* amorphous In-Ga-Zn oxide (In:Ga:Zn = 2:3:1), O atom (bonded to 2 In, 1 Ga and 1 Zn at 1.88 to 2.31 Å), defect-free, quenched sample 8: DFT-r2SCAN (remark: such values missed their lab check; a learned potential made the glass) ¹⁷O NMR quadrupolar coupling parameter C_Q 5.56 MHz, quadrupole asymmetry parameter η 0.30
* a-InGaZnO (In:Ga:Zn = 1:1:4), O atom (bonded to 1 Ga and 3 Zn; 3.65 Å from the defect) at interstitial H (charge +1; as a hydroxyl; nearest metals Zn at 2.3 Å, Ga at 2.4 Å, Zn at 2.5 Å, Ga at 2.6 Å and Zn at 3.1 Å): DFT-r2SCAN (remark: such values missed their lab check; a learned potential made the glass; includes a lasting rearrangement of the glass) ¹⁷O NMR quadrupolar coupling parameter C_Q -2.13 MHz, quadrupole asymmetry parameter η 0.62
* a-InGaZnO (In:Ga:Zn = 1:4:1), O atom (bonded to 3 Ga at 1.83 to 1.90 Å), defect-free, quenched sample 5: DFT-r2SCAN (remark: such values missed their lab check; a learned potential made the glass) ¹⁷O NMR quadrupolar coupling parameter C_Q 5.61 MHz, quadrupole asymmetry parameter η 0.25
* a-InGaZnO (In:Ga:Zn = 2:1:2), O atom (bonded to 2 In and 1 Zn; 3.51 Å from the defect) at interstitial H (charge +1; as a hydroxyl; nearest metals Zn at 2.5 Å, Ga at 2.5 Å, Zn at 2.5 Å, In at 2.7 Å and In at 2.7 Å): LAK on r²SCAN geometries (remark: such values missed their lab check; a learned potential made the glass; includes a lasting rearrangement of the glass) ¹⁷O NMR quadrupolar coupling parameter C_Q 3.41 MHz
* a-InGaZnO (In:Ga:Zn = 5:1:3), O atom (bonded to 3 In and 1 Zn at 2.04 to 2.21 Å), defect-free, quenched sample 5: HSE06 on r²SCAN geometries (remark: such values missed their lab check; a learned potential made the glass) ¹⁷O NMR quadrupolar coupling parameter C_Q 2.26 MHz
* amorphous In-Ga oxide (In:Ga = 1:2), O atom (bonded to 1 In and 2 Ga; 3.25 Å from the defect) at an O vacancy holding one H (charge +1; as H on metal; the missing O was bonded to 3 In and 1 Ga; nearest metals Ga at 1.9 Å, In at 2.1 Å, In at 2.3 Å, In at 2.7 Å and In at 3.6 Å): DFT-r2SCAN (remark: such values missed their lab check; a learned potential made the glass) ¹⁷O NMR quadrupolar coupling parameter C_Q 4.48 MHz, quadrupole asymmetry parameter η 0.14
* a-InGaZnO (In:Ga:Zn = 3:1:1), O atom (bonded to 3 In and 1 Zn at 1.96 to 2.36 Å), defect-free, quenched sample 5: HSE06 on r²SCAN geometries (remark: such values missed their lab check; a learned potential made the glass) ¹⁷O NMR quadrupolar coupling parameter C_Q -2.36 MHz
* amorphous Ga-Zn oxide (Ga:Zn = 1:5), O atom (bonded to 1 Ga and 3 Zn; 1.71 Å from the defect) at an O vacancy holding two H (charge +2; as one H on metal and a hydroxyl; the missing O was bonded to 4 Zn; nearest metals Zn at 1.9 Å, Zn at 2.0 Å, Zn at 2.4 Å, Zn at 2.7 Å and Zn at 3.5 Å): DFT-r2SCAN (remark: such values missed their lab check; a learned potential made the glass) ¹⁷O NMR quadrupolar coupling parameter C_Q -3.37 MHz, quadrupole asymmetry parameter η 0.46
* In-Ga-O in the amorphous phase (In:Ga at. ratio 1:5), O atom (bonded to 1 In and 2 Ga at 1.86 to 2.20 Å) (the lower in coupling of 2 such), defect-free, quenched sample 8: HSE06 on r²SCAN geometries (remark: such values missed their lab check; a learned potential made the glass) ¹⁷O NMR quadrupolar coupling parameter C_Q 3.54 MHz
* low-density non-crystalline InGaZnO4 (mass density 4.75 g/cm³), O atom (bonded to 2 In, 1 Ga and 1 Zn; 3.37 Å from the defect) at two interstitial H from a split H2 (charge 0; as one H on metal and a hydroxyl; the metals nearest to either H are Zn at 1.9 Å, In at 1.9 Å, Ga at 2.4 Å, In at 2.5 Å and Zn at 3.2 Å): LAK on r²SCAN geometries (remark: such values missed their lab check; a learned potential made the glass) ¹⁷O NMR quadrupolar coupling parameter C_Q 1.57 MHz
* In-Ga-O in the amorphous phase (In:Ga at. ratio 2:1), O atom (bonded to 2 In and 1 Ga; 3.71 Å from the defect) at interstitial H (charge +1; as a hydroxyl; nearest metals In at 2.5 Å, In at 2.7 Å, Ga at 2.7 Å, In at 2.7 Å and In at 2.9 Å): HSE06 on r²SCAN geometries (remark: such values missed their lab check; a learned potential made the glass) ¹⁷O NMR quadrupolar coupling parameter C_Q 4.81 MHz
* a-InGaZnO (In:Ga:Zn = 3:1:2), O atom (bonded to 1 In, 1 Ga and 1 Zn; 4.00 Å from the defect) at interstitial H (charge -1; as H on metal; nearest metals In at 1.8 Å, Zn at 2.0 Å, Ga at 2.7 Å, In at 2.8 Å and Zn at 2.9 Å): DFT-r2SCAN (remark: such values missed their lab check; a learned potential made the glass; usually not the lowest form at this charge; includes a lasting rearrangement of the glass) ¹⁷O NMR quadrupolar coupling parameter C_Q 4.08 MHz, quadrupole asymmetry parameter η 0.49
* amorphous In-Ga-Zn oxide (In:Ga:Zn = 1:3:2), O atom (bonded to 2 Ga and 1 Zn; 3.87 Å from the defect) at an O vacancy (charge +2; the missing O was bonded to 3 Ga; nearest metals Ga at 1.9 Å, Ga at 2.1 Å, Ga at 2.4 Å, Ga at 3.3 Å and Ga at 3.3 Å): LAK on r²SCAN geometries (remark: such values missed their lab check; a learned potential made the glass; includes a lasting rearrangement of the glass) ¹⁷O NMR quadrupolar coupling parameter C_Q 5.20 MHz
* amorphous In-Zn oxide (In:Zn = 1:3), O atom (bonded to 4 Zn; 2.75 Å from the defect) at an O vacancy holding one H (charge -1; as H on metal; the missing O was bonded to 1 In and 3 Zn; nearest metals Zn at 1.3 Å, In at 2.0 Å, Zn at 2.1 Å, Zn at 2.3 Å and Zn at 3.1 Å): LAK on r²SCAN geometries (remark: such values missed their lab check; a learned potential made the glass; it may ionize in a larger cell; metals trap two of the electrons, and in HSE06 such forms are almost never as stable as charge +1) ¹⁷O NMR quadrupolar coupling parameter C_Q 1.34 MHz
* amorphous In-Zn oxide (In:Zn = 1:2), O atom (neighbours Zn at 1.94 Å (which has 4 O), Zn at 1.98 Å (4 O), Zn at 2.02 Å (4 O), In at 2.13 Å (4 O); 2.59 Å from the defect) at an O vacancy holding two H (charge 0; as two H on metals; the missing O was bonded to 1 In and 3 Zn; nearest metals Zn at 1.8 Å, In at 1.8 Å, Zn at 2.2 Å, Zn at 2.7 Å and In at 3.2 Å): HSE06 on r²SCAN geometries (remark: such values missed their lab check; a learned potential made the glass) ¹⁷O NMR quadrupolar coupling parameter C_Q -3.31 MHz, quadrupole asymmetry parameter η 0.42
* Ga-Zn-O in the amorphous phase (Ga:Zn at. ratio 5:1), O atom (bonded to 2 Ga and 1 Zn at 1.79 to 1.97 Å) (the higher in coupling of 2 such), defect-free, quenched sample 3: HSE06 on r²SCAN geometries (remark: such values missed their lab check; a learned potential made the glass) ¹⁷O NMR quadrupolar coupling parameter C_Q 5.74 MHz
* In-Zn-O in the amorphous phase (In:Zn at. ratio 5:1), O atom (bonded to 2 In and 2 Zn; 2.68 Å from the defect) at an O vacancy holding two H (charge +2; as one H on metal and a hydroxyl; the missing O was bonded to 3 In; nearest metals In at 2.0 Å, In at 2.1 Å, In at 2.3 Å, Zn at 3.4 Å and In at 3.6 Å): DFT-r2SCAN (remark: such values missed their lab check; a learned potential made the glass; the sign means little, as η is near 1) ¹⁷O NMR quadrupolar coupling parameter C_Q 1.02 MHz, quadrupole asymmetry parameter η 0.91
* a-InGaZnO (In:Ga:Zn = 1:1:2), O atom (bonded to 1 Ga and 3 Zn; 3.78 Å from the defect) at interstitial H (charge -1; as a hydroxyl; nearest metals Zn at 2.5 Å, Zn at 2.5 Å, Zn at 2.7 Å, Ga at 2.8 Å and In at 3.1 Å): HSE06 on r²SCAN geometries (remark: such values missed their lab check; a learned potential made the glass; it may ionize in a larger cell; metals trap two of the electrons, and in HSE06 such forms are almost never as stable as charge +1; includes a lasting rearrangement of the glass) ¹⁷O NMR quadrupolar coupling parameter C_Q -3.49 MHz
* amorphous In-Ga-Zn oxide (In:Ga:Zn = 5:1:6), O atom (bonded to 2 In and 2 Zn; 3.21 Å from the defect) at an O vacancy (charge 0; the missing O was bonded to 3 In and 1 Zn; nearest metals Zn at 1.6 Å, In at 2.1 Å, In at 2.3 Å, In at 2.8 Å and In at 2.9 Å): HSE06 on r²SCAN geometries (remark: such values missed their lab check; a learned potential made the glass; the sign means little, as η is near 1) ¹⁷O NMR quadrupolar coupling parameter C_Q -2.71 MHz
* amorphous Ga-Zn oxide (Ga:Zn = 1:2), O atom (bonded to 1 Ga and 3 Zn at 1.81 to 2.10 Å), defect-free, quenched sample 3: DFT-r2SCAN (remark: such values missed their lab check; a learned potential made the glass) ¹⁷O NMR quadrupolar coupling parameter C_Q 3.33 MHz, quadrupole asymmetry parameter η 0.86
* a-InGaZnO (In:Ga:Zn = 10:1:1), O atom (bonded to 3 In; 3.05 Å from the defect) at interstitial H (charge +1; as a hydroxyl; nearest metals In at 2.8 Å, In at 2.9 Å, In at 2.9 Å, In at 3.0 Å and In at 3.0 Å): DFT-r2SCAN (remark: such values missed their lab check; a learned potential made the glass; includes a lasting rearrangement of the glass) ¹⁷O NMR quadrupolar coupling parameter C_Q 5.05 MHz, quadrupole asymmetry parameter η 0.39
* a-InGaZnO (In:Ga:Zn = 2:1:3), O atom (bonded to 1 In and 2 Zn; to 1 In and 3 Zn without the defect; 3.12 Å from the defect) at an O vacancy holding one H (charge -1; as H on metal; the missing O was bonded to 2 In and 2 Zn; nearest metals In at 1.4 Å, In at 2.3 Å, Zn at 2.4 Å, Zn at 3.1 Å and Zn at 3.1 Å): HSE06 on r²SCAN geometries (remark: such values missed their lab check; a learned potential made the glass; it may ionize in a larger cell; metals trap two of the electrons, and in HSE06 such forms are almost never as stable as charge +1) ¹⁷O NMR quadrupolar coupling parameter C_Q 5.01 MHz
* a-InGaZnO (In:Ga:Zn = 3:2:1), O atom (bonded to 4 In; 3.26 Å from the defect) at interstitial H (charge -1; as a hydroxyl; nearest metals Ga at 2.6 Å, Ga at 2.6 Å, In at 2.6 Å, Ga at 2.6 Å and In at 2.7 Å): HSE06 on r²SCAN geometries (remark: such values missed their lab check; a learned potential made the glass; it may ionize in a larger cell; metals trap two of the electrons, and in HSE06 such forms are almost never as stable as charge +1) ¹⁷O NMR quadrupolar coupling parameter C_Q 1.73 MHz
* a-InGaZnO (In:Ga:Zn = 1:3:6), O atom (bonded to 1 In, 1 Ga and 1 Zn; 3.05 Å from the defect) at an O vacancy with one H 2.9 Å away (charge -1; as H on metal; the missing O was bonded to 1 Ga and 3 Zn; the metals nearest to the vacant site are Zn at 1.7 Å, Ga at 1.7 Å, Zn at 1.7 Å, Zn at 2.6 Å and Zn at 2.9 Å): LAK on r²SCAN geometries (remark: such values missed their lab check; a learned potential made the glass; metals trap two of the electrons, and in HSE06 such forms are almost never as stable as charge +1) ¹⁷O NMR quadrupolar coupling parameter C_Q 5.50 MHz
* Ga-Zn-O in the amorphous phase (Ga:Zn at. ratio 2:1), O atom (bonded to 1 Ga and 2 Zn; 2.94 Å from the defect) at an O vacancy holding one H (charge +1; as H on metal; the missing O was bonded to 2 Ga and 1 Zn; nearest metals Ga at 1.6 Å, Zn at 1.9 Å, Ga at 2.1 Å, Zn at 3.4 Å and Zn at 3.7 Å): DFT-r2SCAN (remark: such values missed their lab check; a learned potential made the glass) ¹⁷O NMR quadrupolar coupling parameter C_Q -5.21 MHz, quadrupole asymmetry parameter η 0.89
* a-InGaZnO (In:Ga:Zn = 1:2:1), O atom (bonded to 3 In and 1 Ga; 3.99 Å from the defect) at an O vacancy holding two H (charge 0; as two H on metals; the missing O was bonded to 1 In, 1 Ga and 1 Zn; nearest metals Zn at 1.8 Å, Ga at 2.1 Å, In at 2.6 Å, Ga at 3.1 Å and Ga at 3.2 Å): LAK on r²SCAN geometries (remark: such values missed their lab check; a learned potential made the glass) ¹⁷O NMR quadrupolar coupling parameter C_Q 2.92 MHz
* In-Ga-O in the amorphous phase (In:Ga at. ratio 1:1), O atom (bonded to 1 In and 2 Ga; 3.30 Å from the defect) at an O vacancy (charge +2; the missing O was bonded to 2 In and 1 Ga; nearest metals In at 2.1 Å, In at 2.7 Å, Ga at 3.0 Å, Ga at 3.0 Å and Ga at 3.2 Å): HSE06 on r²SCAN geometries (remark: such values missed their lab check; a learned potential made the glass; includes a lasting rearrangement of the glass) ¹⁷O NMR quadrupolar coupling parameter C_Q 5.77 MHz
* a-InGaZnO (In:Ga:Zn = 4:1:1), O atom (bonded to 1 In and 3 Ga; 3.91 Å from the defect) at interstitial H (charge -1; as H on metal; nearest metals In at 1.9 Å, In at 2.0 Å, In at 2.7 Å, In at 2.9 Å and In at 3.5 Å): LAK on r²SCAN geometries (remark: such values missed their lab check; a learned potential made the glass; usually not the lowest form at this charge) ¹⁷O NMR quadrupolar coupling parameter C_Q -3.26 MHz
* amorphous Ga2O3, O atom (bonded to 3 Ga; 3.94 Å from the defect) at an O vacancy holding two H (charge +2; as one H on metal and a hydroxyl; the missing O was bonded to 3 Ga; nearest metals Ga at 1.8 Å, Ga at 1.9 Å, Ga at 2.3 Å, Ga at 3.0 Å and Ga at 3.7 Å): LAK on r²SCAN geometries (remark: such values missed their lab check; a learned potential made the glass) ¹⁷O NMR quadrupolar coupling parameter C_Q 5.24 MHz
* In-Ga-O in the amorphous phase (In:Ga at. ratio 3:1), O atom (bonded to 2 In and 1 Ga; 3.32 Å from the defect) at an O vacancy holding one H (charge +1; as H on metal; the missing O was bonded to 3 In and 1 Ga; nearest metals In at 2.1 Å, In at 2.1 Å, Ga at 2.4 Å, In at 2.6 Å and In at 3.6 Å): DFT-r2SCAN (remark: such values missed their lab check; a learned potential made the glass) ¹⁷O NMR quadrupolar coupling parameter C_Q 5.88 MHz, quadrupole asymmetry parameter η 0.50
* In-Zn-O in the amorphous phase (In:Zn at. ratio 1:5), O atom (bonded to 1 In and 3 Zn; 3.03 Å from the defect) at an O vacancy (charge +2; the missing O was bonded to 2 In and 2 Zn; nearest metals In at 2.2 Å, Zn at 2.2 Å, In at 2.4 Å, Zn at 2.5 Å and Zn at 3.2 Å): LAK on r²SCAN geometries (remark: such values missed their lab check; a learned potential made the glass; the structure isn't a minimum in HSE06) ¹⁷O NMR quadrupolar coupling parameter C_Q -1.58 MHz
* In-Zn-O in the amorphous phase (In:Zn at. ratio 2:1), O atom (bonded to 3 In at 2.07 to 2.18 Å), defect-free, quenched sample 6: HSE06 on r²SCAN geometries (remark: such values missed their lab check; a learned potential made the glass) ¹⁷O NMR quadrupolar coupling parameter C_Q 1.79 MHz